DFT results

Compound, System, Theory, Remark, Silicon-hydrogen distance in the activated complex (bond being broken) [Å], "ν‡ (magnitude of the imaginary frequency, fixed slab) [cm⁻¹]", Bader charge on the adsorbate in the transition state (net) [e], ΔZPE‡ (forward) [eV]
the reaction SiH2Cl2* → SiHCl2* + H* on Si-terminated MnP-type RhSi(011) (axes b < a < c) precovered with 10.1 F per nm², 1.58 nm² cell, rev-vdW-DF2, the layer has a lower arrangement that the search missed; the surface itself rearranges; counts from the reactant's rearranged layer; may include a further rebuilding of the surface, 1.73, 69, 0.17, -0.01
surface reaction SiH2Cl2* → SiHCl2* + H* on the (110) face of CsCl-type RuSi with mixed Ru–Si termination and 6.2 preadsorbed CO per nm², A = 0.97 nm², rev-vdW-DF2, -, 3.28, 393, -0.37, -0.03